Compound, Symmetry, System, Theory, Result
Hf₂TiSSe₅, P3m1, -, HSE06+D3, atomic volume 24.0 A^3/atom
CoCuAuNi₂, P4mm, biaxially strained by +0.8% in the (001) plane, hybrid DFT (HSE06), net magnetic moment μ 0.78 μ_B/atom
MoS₂, R3̄m, -, r2SCAN+SOC, N(E) within ~0.2 eV of E_F 0.408 states/eV per atom; average band velocity magnitude at E_F 3.892 10⁵ m/s
Ta₇Ni, I4/mmm, under an applied pressure of 4.5 GPa, DFT (r2SCAN), atomic volume 16.8 A^3/atom